1. bare Rh(111), surface Rh atom (bonded to H and 9 Rh; level with the adsorbate-free surface's top heavy atom; one of 3 alike) beside adsorbed atomic H, coverage 1.01 per nm²: r2SCAN+rVV10 bond distance R(Rh–H) 1.83 angstrom, shortest Rh–Rh bond 2.65 angstrom, maximum Rh–Rh bond length 2.74 angstrom